Experiment gives Si3Zr5 (P63/mcm) a formation enthalpy of -613 kJ/mol.
Task: estimate the MACE-MPA-0 (machine-learned potential) result for D88 Si₃Zr₅.
Answer: E_form -0.8 eV atom⁻¹

Task: estimate the GGA-PBEsol result for ZnAlGaSe4 [I-4].
Answer: E_form -0.7 eV atom⁻¹